Calculated properties

Within PBEsol ΔSCF on r2SCAN+rVV10 geometries, a surface Co atom (bonded to 9 Co, and to 2 C of the adsorbate; 0.1 Å above the adsorbate-free surface's top heavy atom; one of 2 alike) beside intact adsorbed Pt(MeCp)Me3 on Co(0001) (clean surface) (1.19 nm⁻² coverage) (remark: its lab check passed, but had no case like this; at best metastable, as a reacted form is lower; about the mean of a spin-split line) is found to have a Co 2p3/2 CLS relative to the substrate component of -0.16 eV. Within r2SCAN+rVV10 on rescaled r2SCAN geometries, the bound N–vacancy pair, with the vacancy on the O site, in RuO2 (ruthenium dioxide) in P42/mnm (N in 3-fold Ru coordination) (remark: not checked against measurements; run without spin, though r2SCAN would give the crystal moments) is found to have a vacancy trapping energy of interstitial nitrogen neglecting zero-point energy (positive when trapping is favorable) of 5.49 eV and a trapping energy of interstitial nitrogen at the vacancy (positive if trapping is favourable, including r2SCAN zero-point energy) of 5.50 eV. Within TASK on r2SCAN geometries, GaAlAs2 (P-4m2) with C on 12.5% of the Al sites (1.4×10²¹ cm⁻³) (ordered alloy, periodic array of neutral dopants, at the undoped r2SCAN lattice, no spin-orbit coupling) (remark: not checked against measurements) is found to have a doping-induced valence band edge shift (aligned at the host cores) of 0.035 eV, an unfolded weight at the valence band edge Ev of 95 %, a C share of the VB edge of 1.2 %, an energy of the minority-spin valence band edge relative to the majority-spin edge of 0.033 eV, a CBM shift upon doping, with host-core alignment of -0.112 eV and a remaining spectral weight at the bottom of the conduction band of 88 %. Within PBEsol with a finer k-mesh on r2SCAN+rVV10 geometries, a shorted capacitor of polar (Pca21) Hf0.5Zr0.5O2 (111) between Pt(111) electrodes (6 cation planes thick, ordered alloy, fcc Pt strained to fit the film, abrupt single-domain model, polarization counted from cubic fluorite, with 1 O removed for each outermost cation at its top interface, polarized toward the top interface) (remark: not checked against measurements; an electrode reconstructed; the film became polar in the plane at an interface; an electrode reconstructed in the reference capacitor; includes any change in the interface's reconstruction) is found to have a reduction energy of the stoichiometric interface (relative to O2 at 0 K, uncorrected) of 3.28 eV per O removed. Within r²SCAN, As on Si's site next to interstitial N in diamond cubic Si in Fd-3m (net spin 1 μB at charge +1 and 0 μB at charge 0) (remark: one charge is never the lowest (negative U); one charge would lose its carrier to a band; this method missed its lab check) is found to have a donor level (+/0) above Ev of -0.10 eV and a donor level (+/0) below Ec of 0.87 eV. Within r2SCAN+rVV10, polar o-HfO2 with 3.12% of the cations replaced by Be and 1.56% of the O sites left vacant as compensation (εxx = εyy = 0% referred to the polar phase's (111) plane, this phase's own lowest-energy orientation, one SQS realization, Hf31BeO63) is found to have an effective number of nearest neighbors of Be of 3.0, an average length of bonds to Be of 1.565 Å, an effective number of nearest neighbors of Hf of 6.7, an average length of bonds to Hf of 2.126 Å, an effective number of nearest neighbors of O of 3.3 and an average length of bonds to O of 2.100 Å. Within rev-vdW-DF2, an ordered monolayer of the thiol C10H5F17S (R-SH → RS* + ½ H2, R = 1H,1H,2H,2H-perfluorodecyl) on bare TiC(100) surface (3.57 molecules/nm², 2 per cell) (remark: this kind of calculation missed its lab check; such changes were mostly too negative) is found to have a work function difference (coated minus uncoated) of -0.13 eV. Within PBEsol on r2SCAN+rVV10 geometries, Nb on the Hf sublattice at the 180° domain boundary on (100) in polar orthorhombic HfO2 (Pca2_1, No. 29) (tetragonal pattern reversed, polar layers in register, charge +1, defect at (0, 0, 0) in the non-polar parent cell, one defect per 51 Å² of wall) (remark: not checked against measurements; uncorrected for its images' field, which can attract the wall) is found to have a trapping energy of the defect at the domain wall, positive if attractive of 0.094 eV and an absolute domain-to-domain energy difference of the defect of 0.002 eV. the aqueous conversion of [Mn(C2H5O7P2)(H2O)4]⁻ (octahedral, sextet, ligand bound by 2 phosphoryl O, protonated at alcohol O and phosphoryl O) to [Mn(C2H5O7P2)(H2O)3]⁻ (octahedral, sextet, ligand bound by 3 phosphoryl O, protonated at alcohol O and phosphoryl O) (balanced by liquid water; ligand, in any protonation state: 1-hydroxyethane-1,1-diphosphonate) was studied in PBE0-D3(BJ)/SMD//B3LYP-D4 with no outer waters (remark: not checked against measurements), where its standard-state Gibbs free energy change (25 °C) equals 1.1 kJ/mol. Within a collision-limit estimate on CCSD(T)//PBE0-D3(BJ), the gas-phase reaction Rh(C5Me5)(CO)2 → Rh(CO)2 + C5Me5 (remark: not checked against measurements) is found to have an upper limit of log10 k∞ (k∞ in s⁻¹) at 200 °C of -22.9, an upper limit of log10 k∞ (k∞ in s⁻¹) at 300 °C of -15.3 and an upper limit of log10 k∞ (k∞ in s⁻¹) at 400 °C of -10.1. Within harmonic transition-state theory on optB88-vdW//rev-vdW-DF2, the reaction Ru(acac)2(CO)2* → Ru(acac)(CO)2* + acac* on Ru(0001) precovered with 5.0 CH3 per nm² (1.59 nm² cell, acac: acetylacetonate) (remark: the same calculation in rev-vdW-DF2 missed its lab check on clean surfaces' barriers; may be too fast, as any rise to the separated fragments isn't counted) is found to have a lg(k_fwd/s⁻¹) at 200 °C of -1.7, a lg(k_fwd/s⁻¹) at 300 °C of 1.1 and a lg(k_fwd/s⁻¹) at 400 °C of 3.0. Within r2SCAN + T-matrix and Boltzmann transport, Sn(Zn) in ZnInGaO4 (indium gallium zinc oxide) in R3m (ordered model, q = +2, n_def = 1×10²⁰ cm⁻³, without phonon-carrier scattering) (remark: this method missed its lab check on dopants that give free carriers; the defect's scattering is probably a little low; the real, disordered material conducts heat much less well) is found to have a mode-averaged phonon-defect scattering rate at 0.5 THz with only the interatomic force constants (IFCs) perturbed of 0.0068 ns⁻¹, a mode-averaged phonon-defect scattering rate at 1 THz with only the interatomic force constants (IFCs) perturbed of 0.14 ns⁻¹ and a mode-averaged phonon-defect scattering rate at 1.5 THz with only the interatomic force constants (IFCs) perturbed of 1.1 ns⁻¹. Within HSE, Hg(Ti) in rutile titanium dioxide in P42/mnm (charge -1, spin 1/2, about Ci symmetry, nucleus: O with 2 Ti at 1.83 to 1.86 Å and 1 Hg at 2.31 Å, 2.31 Å from the atom with the most spin, mean of 2 alike) (remark: this charge is never the stable one) is found to have a ¹⁷O A-tensor eigenvalue of smallest magnitude of 4.40 MHz, an oxygen-17 hyperfine interaction tensor eigenvalue with the middle absolute value of 4.57 MHz, a principal component of A(¹⁷O) with the largest absolute value of -8.80 MHz and a core contribution to the ¹⁷O Fermi contact term of 3.78 MHz. Within rev-vdW-DF2, the reaction Mo(PF3)6* → Mo(PF3)5* + PF3* on Mo(110) precovered with 8.0 CO per nm² (1.75 nm² cell) (remark: this method missed its lab check on clean surfaces' barriers) is found to have an activation energy from the adsorbed reactant of 1.48 eV and a transition-state energy referenced to the vapour-phase reactant of 0.93 eV. An O atom (bonded to 3 In; 3.51 Å from the defect) at an O vacancy (charge 0; the missing O was bonded to 4 In; nearest metals In at 1.7 Å, In at 2.2 Å, In at 2.3 Å, In at 2.6 Å and In at 3.8 Å) in amorphous In2O3 was studied in LAK on r2SCAN geometries (remark: such values missed their lab check; a learned potential made the glass; it may ionize in a larger cell; includes a lasting rearrangement of the glass), where its ¹⁷O quadrupolar coupling constant C_Q equals 2.62 MHz. Within HSE, a vanadium dopant on a Zr site in monoclinic zirconia in P21/c (total spin moment of 1 μB in the +2 charge state and 0 μB in the +1 charge state) (remark: the same atoms are lower as another defect; from an extrapolated curve; such values missed their lab check) is found to have a lattice relaxation energy in charge state +2, starting from the relaxed structure of charge state +1 of 1.04 eV and a Huang–Rhys factor for lattice relaxation after the charge-state change +1 → +2, evaluated in charge state +2 of 26. The band of the torsion of CH3 bonded to Si (mixed with the motion of the slab's own bonds; the higher in wavenumber of 2 such; one mode per cell) at the reacting site after the step SiMe3Cl → SiMe3* + Cl* on adsorbate-free (0001) surface of the α polymorph of Al2O3 (A_cell = 1.4 nm²) was studied in GGA-PBEsol (remark: not checked against measurements; other bonds also changed, which the equation doesn't show; the product may have lower forms; less sure, as it couples to atoms that were held; rough, from few k-points), where its in-plane IR intensity per cell (x + y) equals 42 km/mol. Within TASK, interstitial H near the interface of amorphous La2O3 on amorphous SiO2 (1.6 Å into the amorphous La2O3 from interface 1, bonded to 1 La + 1 O at charge +1, bonded to 3 La at charge -1) (remark: one site in one model; a metastable level in HSE06; the H stays a proton, with its electrons on the stack's own atoms; not converged with the cell's size; its depth differs with its charge; the same calculation in HSE06 missed its lab check) is found to have a 0/-1 CTL referenced to the VBM of amorphous La2O3 of 1.07 eV. Within r2SCAN ΔSCF on HSE06 geometries, a Si atom (bonded to 3 Si at 2.35 to 2.49 Å; 2.1 Å from the defect's centre; 0.6 Å into the Si from the interface) at a Si vacancy (charge 0; 2.0 Å into the Si from the interface) in a stack of epi-Si0.5Ge0.5 on (001) Si with no strain relaxation (remark: atoms' shifts narrowly missed their lab check; one small model of the interface; the frozen core made Si's shifts 12% too large in test molecules) is found to have a Si 2p binding energy shift with respect to the same atom without the defect of -0.23 eV. Within HISS + one-dimensional multiphonon theory with HSE06 coupling, Cl(S) in 2H-molybdenum disulfide in P63/mmc (total spin moment of 0 μB in the +1 charge state and 1 μB in the 0 charge state) (remark: other routes probably dominate; such values missed their lab check badly, and real capture can be far faster) is found to have a hole-capture cross section of the 0 charge state at 300 K, direct multiphonon process of 6e-19 cm². Within ωB97M-V/SMD//B3LYP-D4, the aqueous cleavage of the B-O bond of B(OH)2-OSi(OH)3 (a cluster model of borosilicate glass) by water (2 further explicit waters, in pure water, associative path) (remark: this method missed its lab check) is found to have an electronic energy change on forming the reactant complex from the isolated reactants of -45.3 kJ/mol, a ΔE_elec of TS1 (B-O formation) vs. separated reactants of -26.3 kJ/mol, an electronic energy of INT1 (adduct) relative to the isolated reactants of -27.9 kJ/mol, a relative electronic energy of TS2 (3 H transfers, separated reactants as zero) of 12.9 kJ/mol, an electronic energy of the addition intermediate Int2 relative to the separated-reactant asymptote of 0.9 kJ/mol and a ΔE(TS3, H transfer) relative to isolated reactants of 7.8 kJ/mol. W(In) in indium aluminum phosphide (InAl3P4) in P-43m (chemically ordered alloy) was studied in DD-RSH-CAM, where its d_min(W–P), q = +2 equals 2.35 Å, its off-centre displacement of the W atom at charge +2 equals 0.02 Å, its d_min(W–P), q = +1 equals 2.37 Å, its off-centre displacement of the W atom at charge +1 equals 0.02 Å, its d_min(W–P), q = 0 equals 2.40 Å and its off-centre displacement of the W atom at charge 0 equals 0.07 Å. Within r2SCAN with half a core hole, an O atom (neighbours Zn at 1.90 Å (which has 2 O), Zn at 1.96 Å (4 O), Zn at 2.03 Å (5 O), Zn at 2.08 Å (4 O); 2.83 Å from the defect) at an O vacancy (charge 0; the missing O was bonded to 1 In and 2 Zn; nearest metals Zn at 1.2 Å, In at 1.8 Å, Zn at 2.5 Å, Zn at 3.3 Å and Zn at 3.3 Å) in amorphous phase of In-Ga-Zn-O with 2:1:3 cation stoichiometry (broadening = 1 eV, energy calibrated to expt. ZnO peak) (remark: not checked against measurements; a learned potential made the glass) is found to have an O K-edge absorption cross section at the 1st of 2 peaks of 1.41 Mb and a peak absorption cross section at the oxygen K edge (2nd peak out of 2) of 0.42 Mb. The band of the antisymmetric Hf-N stretch of N bonded to two C and Hf (mixed with the rock of CH3 bonded to N; symmetric N-C stretch of CH3 bonded to N; one mode per cell) at the reacting site after the step O-H* + HfCp(NMe2)3 → O-Hf(NMe2)3* + CpH on α-cristobalite SiO2(101) surface with 4.9 single silanol groups per nm² (A_cell = 1.6 nm²) was studied in GGA-PBEsol (remark: the product may have lower forms), where its ⟨d⟩ of the stretching bonds equals 2.033 Å.